Calculated properties

| Crystal | Symmetry | Method | Reflectance at a wavelength of 450 nm [%] | Reflectance at a wavelength of 550 nm [%] | Reflectance at a wavelength of 633 nm [%] | Reflectance at a wavelength of 650 nm [%] |
|---|---|---|---|---|---|---|
| Nb$_{4}$SnB$_{2}$As | P-6m2 | r²SCAN | 47 | 47 | 53 | 53 |
| Sc2HfIr3 | P4/mmm | r²SCAN | 39 | 46 | 59 | 61 |
| Hf3Si | Pm-3n | r²SCAN | 52 | 57 | 58 | 58 |
| SrBi$_{3}$ | Pm-3m | r2SCAN+rVV10 | 72 | 74 | 78 | 78 |
| BaRhAl | Pnma | r²SCAN | 51 | 54 | 54 | 53 |
| La$_{4}$As$_{2}$PTe | P2/m | r2SCAN+rVV10 | 32 | 31 | 31 | 31 |
| LaNi$_{5}$B$_{2}$ | Immm | r²SCAN | 56 | 61 | 63 | 63 |
| TaGa2Al | I4/mmm | r²SCAN | 56 | 49 | 52 | 53 |
| Sr$_{2}$Mg$_{5}$Zn$_{12}$ | R-3m | r²SCAN | 70 | 72 | 75 | 76 |
| Bi | Cmmm | r2SCAN+rVV10 | 96 | 96 | 96 | 96 |
| Nb$_{3}$MoGa$_{2}$C$_{2}$ | P3m1 | r²SCAN | 50 | 48 | 47 | 47 |
| CeMg$_{2}$P$_{2}$ | P-3m1 | r²SCAN | 32 | 21 | 19 | 20 |
| La$_{3}$Pd$_{8}$Zn$_{3}$ | C2/m | r²SCAN | 48 | 49 | 51 | 51 |
| C40 TaSi$_{2}$ | - | r²SCAN | 54 | 51 | 46 | 46 |
| Pt$_{2}$Te | P6$_{3}$/mmc | r²SCAN | 55 | 62 | 67 | 67 |
| Pd$_{3}$Cu$_{5}$ | Cmmm | r²SCAN | 55 | 61 | 64 | 65 |
| MgCuSn | F-43m | r²SCAN | 47 | 21 | 52 | 66 |
| Ca$_{2}$LaZn$_{6}$ | P6/mmm | r²SCAN | 64 | 67 | 77 | 78 |
| GaAl$_{14}$Ge | Amm2 | r²SCAN | 92 | 92 | 92 | 92 |
| Sc$_{5}$HfN$_{4}$ | C2/m | r²SCAN | 27 | 46 | 50 | 51 |
| LaYRu$_{2}$Sn$_{2}$ | Cm | r²SCAN | 45 | 48 | 51 | 52 |
| HoRhZn | Pnma | r²SCAN | 54 | 56 | 57 | 57 |
| LaPd9Sn2 | P4/mmm | r²SCAN | 55 | 60 | 60 | 60 |
| Ti$_{4}$W$_{2}$Ge$_{5}$ | Ibam | r²SCAN | 47 | 49 | 52 | 52 |